First-principles data

a free-standing (110) film of 8 cation layers cut from monoclinic (P21/c) Hf0.5Zr0.5O2, Hf and Zr in alternate planes, with 1 × (O replaced by NH) on each face per 38 Å² cell; r²SCAN+rVV10 (remark: not checked against measurements; sensitive to the arrangement of H); average bond length d of NH with 3 cation neighbors on the higher-vacuum-level side 2.22 Å; mean Bader charge on NH coordinated to 3 cations on the higher-vacuum-level side -1.20 e; average M–O_2c bond length at the higher-vacuum-level surface 1.98 Å; mean Bader charge on O atoms coordinated to 2 cations on the higher-vacuum-level face -1.26 e; average M–O_3c bond length at the higher-vacuum-level surface 2.10 Å; mean Bader charge on O atoms coordinated to 3 cations on the higher-vacuum-level face -1.32 e
the gas-phase ion-pair formation e⁻ + Mn(CO)2 → Mn(CO)⁻ + CO⁺ + e⁻; ωB97M-V//ωB97X-D3(BJ) (remark: not checked against measurements; spin-contaminated); 0 K thermochemical threshold energy 14.07 eV